* rhombohedral Cs₄RbK₃Cl₈ (R3̄m, rhombohedral): r2SCAN+rVV10 shifted to the HSE06 gap refractive index at 589 nm (across c) 1.58, refractive index at 589 nm (along c) 1.59
* orthorhombic ZnFeAlO₄ (Imma, orthorhombic): r2SCAN+U shifted to the HSE06 gap refractive index at 589 nm (along a) 2.05, refractive index at 589 nm (along b) 1.98, refractive index at 589 nm (along c) 2.02
* tetragonal ZnSb₂ (P4₃2₁2, tetragonal): r2SCAN+rVV10 shifted to the HSE06 gap refractive index at 589 nm (across c) 4.60, refractive index at 589 nm (along c) 4.43
* K5PPo (P4/mmm): r2SCAN+rVV10 shifted to the HSE06 gap refractive index at 589 nm (across c) 2.54, refractive index at 589 nm (along c) 2.72
* monoclinic C₁₈H₁₅Br₂NO₂ (Pc, monoclinic): r2SCAN+rVV10 shifted to the HSE06 gap refractive index at 589 nm (along b) 1.79, refractive index at 589 nm (at 14° from c) 1.94, refractive index at 589 nm (at 12° from a) 2.07
* C4H4Li2O6 (C2): r2SCAN+rVV10 shifted to the HSE06 gap refractive index at 589 nm (along a) 1.49, refractive index at 589 nm (perpendicular to the ab plane) 1.60, refractive index at 589 nm (along b) 1.69
* monoclinic Tl₂PbCeS₄ (P2/m, monoclinic): r2SCAN shifted to the HSE06 gap with spin–orbit coupling refractive index at 589 nm (at 37° from c) 3.21, refractive index at 589 nm (along b) 3.29, refractive index at 589 nm (at 19° from a) 3.36
* FrLuPo2 (R-3m): r2SCAN shifted to the HSE06 gap with spin–orbit coupling refractive index at 589 nm (across c) 3.80, refractive index at 589 nm (along c) 2.94